r²SCAN+rVV10 run on Ba2FeUS5 [Cmc21] finished: atomic volume = 26 A^3/atom
r2SCAN meta-GGA run on MgZrTa [Cmme] finished: unscreened plasma frequency = 4.05 eV, rms electron group velocity at EF = 3.81 ×10⁵ m/s, figure of merit ρ0λ = 13.0 ×10⁻¹⁶ Ω m², lowest plasma frequency ωp = 2.38 eV, largest principal plasma frequency = 5.02 eV, resistivity × MFP along the best axis = 8.29 ×10⁻¹⁶ Ω m²
r²SCAN+U run on BaMn6O12 [C2/m] finished: bulk/shear modulus ratio = 2.98, longitudinal sound velocity vL = 6.30 km/s, speed of sound (transverse waves) = 3.04 km/s, average sound velocity = 3.41 km/s, characteristic Debye temperature Θ = 455 K, lower limit of lattice thermal conductivity = 1.4 W/(m K)
r2SCAN meta-GGA run on Ca5YAu6 [Immm] (remark: metallic, and in good metals electrons carry most of the heat) finished: bulk/shear modulus ratio = 2.45, longitudinal sound velocity vL = 3.27 km/s, speed of sound (transverse waves) = 1.68 km/s, average sound velocity = 1.88 km/s, characteristic Debye temperature Θ = 196 K, lower limit of lattice thermal conductivity = 0.45 W/(m K)